Calculated properties

[SCAN+rVV10] NbV2 [P6_3/mmc]: D(E) averaged from about 0.4 eV below to about 0.4 eV above E_F = 1.006 states/eV per atom
[v2-sregTM] B2 RhAl [Pm-3m], Pb_Rh, site fraction 1/16: D(E) averaged from about 0.4 eV below to about 0.4 eV above E_F = 0.405 states/eV per atom
[DFT (PBEsol)] Sc8SnSb5 [I-4], neutral Sn_Sb (site 2 of 2), 28 atoms per supercell: D(E) averaged from about 0.4 eV below to about 0.4 eV above E_F = 0.897 states/eV per atom
[DFT (PBEsol)] Cu4ZnAl3 [Pmma], Sn_Al (site 1 of 3), site fraction 1/12: D(E) averaged from about 0.4 eV below to about 0.4 eV above E_F = 0.224 states/eV per atom
[DFT (PBEsol)] Zn2Mo3O8 [P6_3mc], Au_Mo, site fraction 1/6 (remark: doubtful: this method may have relaxed the cell to another structure than the given one): D(E) averaged from about 0.4 eV below to about 0.4 eV above E_F = 0.167 states/eV per atom
[DFT (PBEsol)] Hf6C5 [R-3m], neutral Hf interstitial, 33-atom cell: D(E) averaged from about 0.4 eV below to about 0.4 eV above E_F = 0.428 states/eV per atom
[r²SCAN+SOC] Ca3PtZn3 [P-1], Hg_Zn (9-fold site), site fraction 1/12: D(E) averaged from about 0.4 eV below to about 0.4 eV above E_F = 0.562 states/eV per atom
[MS-B86bl] D019 MoCo3 [P6_3/mmc], Au_Mo, site fraction 1/6: D(E) averaged from about 0.4 eV below to about 0.4 eV above E_F = 0.826 states/eV per atom, spin polarization near the Fermi level = -17.59 %, net magnetic moment of the simulation cell (spin only) = 14.92 μB, largest local spin magnetic moment μ_spin = 1.185 μB